[LAK on r2SCAN geometries] Ga2O3 with an amorphous structure, Ga atom (bonded to 5 O; 2.64 Å from the defect) (the higher in coupling of 2 such) at an O vacancy holding two H (charge +2; as one H on metal and a hydroxyl; the missing O was bonded to 3 Ga; nearest metals Ga at 1.7 Å, Ga at 2.1 Å, Ga at 2.9 Å, Ga at 3.3 Å and Ga at 3.4 Å) (remark: such values missed their lab check; a learned potential made the glass): ⁷¹Ga quadrupole coupling constant (C_Q) = -13.3 MHz
[r2SCAN+rVV10] EtSH adsorbed on GaAs(110), with one OH on each top Ga and one H on each top As, coverage 0.74 per nm², intact (remark: not checked against measurements; the surface is metastable, as it has a lower form; at best metastable, as a reacted form is lower in r2SCAN+rVV10): E_ads (negative for stable adsorption) = -0.56 eV
[DD-PBE0 on HSE06 geometries] polar orthorhombic HfO2 (Pca2_1), La substitutional on Hf neighboring a Zr substitutional on Hf, charge 0, spin 1/2, about C1 symmetry, nucleus: Hf with 7 O at 2.03 to 2.26 Å, 4.01 Å from the atom with the most spin (remark: a lower, rearranged state exists; the electron may be partly the host's own): integrated spin magnetization in the atom's Voronoi volume = 0.008 electrons
[ωB97M-V//ωB97X-D3(BJ)] gas-phase dissociation SbH(tBu)2⁺ → Sb(tBu)2 + H⁺ (remark: not checked against measurements): reaction energy for dissociation at 0 K = 8.76 eV
[r2SCAN+rVV10] SiOₓ glass (x = 1.5, simulated as Si44O66), reaction Si-Si + HCl → Si-Cl + H-Si of one molecule with one Si-Si bond, at one 2.37 Å bond picked as typical, with the attacked Si bonded to 3 O and 1 Si, and the leaving Si to 2 O and 2 Si at angles of 99°, 109° and 117° to the bond, at the transition state (remark: the glass is a bond-switching model; other bonds change too): Bader charge on the attacked Si atom = 2.88 e, net Bader charge on the departing Si = 2.00 e, Bader charge of the molecule-derived Cl = -0.54 e, QTAIM charge of the transferred H atom = -0.47 e
[DFT (r2SCAN)] indium gallium oxide (amorphous, 2 In per 1 Ga), Ga atom (bonded to 5 O; 3.14 Å from the defect) at interstitial H (charge -1; as a hydroxyl; nearest metals In at 2.5 Å, In at 2.6 Å, In at 2.7 Å, Ga at 2.8 Å and Ga at 3.1 Å) (remark: not checked against measurements; a learned potential made the glass; metals trap two of the electrons, and in HSE06 such forms are almost never as stable as charge +1; includes a lasting rearrangement of the glass; without the cell's charged background, about 0.2 eV higher per unit of positive charge; with the core hole its sign may differ): Ga 1s binding energy shift without final-state effects, relative to the Ga average in the defect-free film = 0.06 eV, Ga 1s binding energy shift without final-state effects, relative to the same atom in the absence of the defect = -0.02 eV
[r2SCAN+rVV10] TaCl5 adsorbed on bare β-Si3N4(0001), coverage 0.67 per nm², intact (remark: partly dissociated, with a bond stretched by over 18%; the surface is metastable, as it has a lower form): total Bader charge summed over the adsorbate atoms, net of nuclear charge = -0.43 e, vacuum level shift upon adsorption = -0.47 eV
[HSE06 ΔSCF on r2SCAN+rVV10 geometries] amorphous Ta2O5 bearing 4.7 OH groups per square nanometer, Cl atom (bonded to Mo; accepting an H bond from O; Cl-Mo 2.42 Å) of intact adsorbed MoO2Cl2, coverage 0.79 per nm² (remark: not checked against measurements; one small patch, and a learned potential made the glass; the surface is metastable, as it has a lower form): EB(Cl 2p3/2) − EB(Cl 2p3/2, Cl bonded to Mo in MoO2Cl2 gas) = -3.70 eV